Calculated properties

Si–N bond cleavage by aqueous HF2⁻ in the silicon nitride cluster model Si(OH)3-NHSiH3 (no additional explicit waters, 1 M etchant, associative pathway) was studied in ωB97M-V/C-PCM//B3LYP-D4 (remark: this method missed its lab check; with so few waters the separated reactants lie too high, so the etchant seems too reactive), where its free energy of the pre-reaction complex with respect to the isolated reactants at 25 °C equals -4.4 kJ mol⁻¹, its Gibbs free energy of the first transition state (Si-F bond formation) relative to the separated reactants at 25 °C equals 27.1 kJ mol⁻¹, its ΔG of the first intermediate (adduct) vs. separated reactants at 25 °C equals 9.1 kJ mol⁻¹, its ΔG of TS2 vs. separated reactants (H transfer, 25 °C) equals 44.2 kJ mol⁻¹, its G_rel of intermediate 2 (adduct, 25 °C, reference: reactants at infinite separation) equals 8.5 kJ mol⁻¹ and its free energy of the third transition state (Si-N bond breaking) with respect to the isolated reactants at 25 °C equals 8.9 kJ mol⁻¹. the gas-phase addition Mo((CH3)3CN)2Cl2 + BCl3 → Mo(BCl2NC(CH3)3)((CH3)3CN)Cl3 was studied in ωB97X-D3(BJ), where its Hirshfeld atomic charge q(Mo) in the product equals 0.72 e and its Hirshfeld atomic charge q(B) in the product equals 0.18 e. Within DFT-HSE06, the Zr_Pb defect in rock-salt PbS is found to have a nearest-neighbour distance dNN of Zr (neighbour: S), charge +2 of 2.59 Å and a displacement of Zr from the lattice site in charge state +2 of 0.00 Å. Within DD-RSH-CAM, the Ar_i defect in 2H-MoSe2 in P63/mmc (remark: a lower state may be missing; this method missed its lab check) is found to have an only stable charge state of 0.00 e. The Ca_Zr–H_i pair in monoclinic ZrO2 (ground-state configuration in each charge state) was studied in DD-r2SCAN (remark: not checked against measurements), where its ΔV_rel (q = -1, EF = EV) equals 8.9 Å³, its defect relaxation volume in charge state -1 at EF = E_CBM equals 8.6 Å³, its rate of change of the formation energy with equibiaxial tensile strain in (001), charge -1, Fermi level at the top of the valence band equals -172 meV/% and its first derivative of the defect formation energy with respect to tensile strain, [100] uniaxial stress, q = -1, Fermi level pinned at the top of the valence band equals -110 meV/%. Within rev-vdW-DF2, CHOH adsorbed on the Rh(100) surface is found to have a net adsorbate charge (Bader partitioning of the electron density) of -0.07 e, a Δφ on adsorption at 1.16 nm² per adsorbate of 0.00 eV and a maximum harmonic vibrational wavenumber of the adsorbate of 3252 cm-1. Within DFT-HSE06, Y on Ti's site next to Y on Ti's site in anatase TiO2 in I41/amd (charge -1, spin 1/2, about C1 symmetry, nucleus: Y with 6 O at 2.09 to 2.37 Å, part of the defect, 2.37 Å from the atom with the most spin) is found to have a net spin within the atom's Voronoi cell of -0.002 electrons, an integrated s spin density inside the atomic PAW sphere of -0.001 electrons, a net p-electron spin within the atom's projector augmented-wave sphere of -0.002 electrons and a Nd↑ − Nd↓ in the atom's PAW sphere of -0.003 electrons. HCOO on Ru(10-15) with 1.2 DMBD nm⁻² preadsorbed (1.69 nm² cell, dmbd: 2,3-dimethylbutadiene) was studied in r2SCAN+rVV10//rev-vdW-DF2 (remark: the same calculation in rev-vdW-DF2 missed its lab check on clean surfaces; the clean surface's cell may differ in width), where its weakening of adsorption relative to the clean surface (positive if weaker) equals -0.01 eV. interstitial H near the interface of HfO2 on Ga-terminated GaAs(001) (2.5 Å into the GaAs from interface 2, the lower cation-terminated (001) face of GaAs against HfO2, bonded to 1 As at charge +1, bonded to 1 Ga at charge -1, Fermi level at the VBM of GaAs, against H2 molecules) was studied in HISS (remark: one site in one model; not checked against measurements), where its ΔEf, charge state +1 equals 0.41 eV, its ΔEf, charge state 0 equals 1.81 eV and its ΔEf, charge state -1 equals 2.30 eV. A C atom (in C8H19MoN2S; bonded to N and 3 C; one of 2 alike) of the adsorbed product of the step O-Mo(NtBu)2(NMe2)* + H2S → O-Mo(NtBu)2(SH)* + HNMe2 (earlier: Mo(NtBu)2(NMe2)2 binds at O-H and loses NMe2 as HNMe2) on α-cristobalite SiO2(101) slab with single (Q3) silanols at a coverage of 4.9 nm⁻² (at a coverage of 0.61/nm²) was studied in PBEsol ΔSCF on r2SCAN+rVV10 geometries (remark: not checked against measurements; the product may have lower forms), where its core-level C 1s binding-energy shift (relative to C bonded to N and 3 C in gaseous Mo(NtBu)2(NMe2)2) equals 0.28 eV. gaseous Rh(NH2)2Cl was studied in ωB97M-V//ωB97X-D3(BJ), where its singlet–triplet gap (ET − ES) equals 32.0 kJ mol⁻¹. Within rev-vdW-DF2 with HSE06 band edges, the N_i defect in ordered AlSb0.125As0.875 in F-43m (chemically ordered alloy, elemental reservoirs (Δμi = 0 for all species)) (remark: a lower state may be missing; not checked against measurements) is found to have a formation energy (EF = Eg/2) of 1.25 eV and a ground-state defect charge for EF − EV = Eg/2 of 0.00 e.